First-principles data

| Compound | Space group | System | Functional | Remark | Result |
|---|---|---|---|---|---|
| ZrO2 in the tetragonal P42/nmc structure with Ca replacing 3.12% of the cations, charge-balanced by vacancies on 1.56% of the O sites | - | on a (111) polar-phase template at +1% epitaxial strain, in its own energetically favored orientation, one Zr31CaO63 quasirandom configuration | LDA | not checked against measurements | mean optical dielectric constant 5.49 |
| the reaction cyclo[CH(CH2CH3)CH2CH2CH2CH2]* → cyclo[C(CH2CH3)CH2CH2CH2CH2]* + H* on Si-terminated IrSi(011) (axes b < a < c) | - | - | RPBE//rev-vdW-DF2 | not checked against measurements | ΔEr (each adsorbed species calculated separately) 0.04 eV |
| amorphous multicomponent oxide with In, Ga and Zn cations in a mole ratio of 1:2:1 | - | In atom (neighbours O at 2.03, 2.10, 2.13, 2.23 and 2.31 Å; nearest metal Ga at 2.86 Å; 4.9 Å from the defect) at an O vacancy holding one H (charge 0; as H on metal; the missing O was bonded to 1 In and 2 Ga; nearest metals Ga at 1.9 Å, In at 2.1 Å, Ga at 2.6 Å, Zn at 2.7 Å and In at 3.3 Å) | HSE06 on r²SCAN geometries | a learned potential made the glass; this form is never the stable one in HSE06 | s-projected atomic spin population (PAW sphere) 0.003 electrons; on-site p spin magnetisation within the PAW radius 0.003 electrons; d-orbital spin population in the atom's PAW sphere 0.001 electrons |
| NO3⁻(g) → NO2⁻(g) + O(g) | - | parent molecule: the neutral radical of the nitrato ligand | ωB97M-V//ωB97X-D3(BJ) | not checked against measurements | dissociation energy at 0 K 3.83 eV |
| the gas-phase dissociative electron attachment e⁻ + MoO2ClBr → MoO2Cl⁻ + Br | - | - | B2GP-PLYP-D3(BJ)//ωB97X-D3(BJ) | not checked against measurements; a ground state's spin is unsure | minimum energy thermochemically required for the reaction at 0 K 1.52 eV |
| monoclinic ZrO2 | P21/c | vacancy of O next to a vacancy of O, charge -1, spin 1/2, on the O site with 4 Zr at a mean 2.21 Å and the O site with 4 Zr at a mean 2.21 Å, about Ci symmetry, nucleus: Zr with 6 O at 2.05 to 2.29 Å, 3.36 Å from the atom with the most spin, mean of 2 alike | r²SCAN on HSE06 geometries | - | Voronoi atomic spin population ρ 0.059 electrons |
| amorphous multicomponent oxide with In, Ga and Zn cations in a mole ratio of 2:1:2 | - | O atom (bonded to 3 In and 1 Ga; 3.43 Å from the defect) at an O vacancy (charge +2; the missing O was bonded to 1 In and 2 Ga; nearest metals Ga at 2.6 Å, In at 2.7 Å, Ga at 2.8 Å, Zn at 3.3 Å and Ga at 3.3 Å) | r2SCAN | such values missed their lab check; a learned potential made the glass | electric quadrupole coupling constant C_Q of the O-17 nucleus -4.24 MHz; quadrupolar asymmetry 0.21 |
| the gas-phase dissociative ionization e⁻ + NbS → Nb + S⁺ + 2 e⁻ | - | - | r²SCAN-D4//ωB97X-D3(BJ) | not checked against measurements | minimum energy thermochemically required for the reaction at 0 K 15.76 eV |
| TiI4 adsorbed on the Si/Ti-terminated Ti5Si3(0001) surface | - | - | RPBE//rev-vdW-DF2 | the same calculation in rev-vdW-DF2 missed its lab check; its magnetic state may differ from rev-vdW-DF2's; the program warned about an electronic state; some starts fell apart, so it may be short-lived | adsorption energy E_ads (negative = bound) -1.66 eV; formation energy, ΔE_form, using solid Ti, HI gas and H2 gas as references -6.03 eV |
| the gas-phase silylation Rh(acac)(cod) + SiH4 → Rh(SiH3)(cod) + Hacac | - | Hacac: acetylacetone (enol), acac: acetylacetonate, cod: 1,5-cyclooctadiene | r²SCAN-D4//ωB97X-D3(BJ) | not checked against measurements | enthalpy of the singlet transition state for step 1 of 2 relative to the separated reactants at 298 K 19.7 kJ/mol |
| one In atom in Ru(0001) (substitutional site, top surface layer) | - | - | rev-vdW-DF2 | this method missed its lab check on pure metals | ΔE_sub (In from InH3(g) − 3/2 H2(g), Ru to Ru(s)) -3.51 eV; energy change on moving the impurity to this site from an equivalent site 4.2 Å below the surface -2.50 eV |
| the aqueous cleavage of the Si-O bond of Si(CH3)(OH)2-OSi(OH)3 (a cluster model of a low-k organosilicate) by HF2⁻ | - | 3 further explicit waters, etchant at 1 mol/L, associative path | r²SCAN-D4/SMD//B3LYP-D4 | this method missed its lab check | reactant-complex free energy at 25 °C, referenced to the free reactants -16.3 kJ/mol; free energy of TS1 (Si–F formation with H transfer) relative to the isolated reactants at 25 °C 33.1 kJ/mol; Gibbs free energy of the first intermediate (adduct) relative to the separated reactants at 25 °C 30.6 kJ/mol; Gibbs free energy change from the separated reactants to the second intermediate, an adduct, at 25 °C 32.3 kJ/mol; ΔG(TS3, Si–O cleavage) vs. separated reactants at 25 °C 36.7 kJ/mol; relative Gibbs energy of the post-reaction complex (25 °C, separated reactants as zero) -11.9 kJ/mol |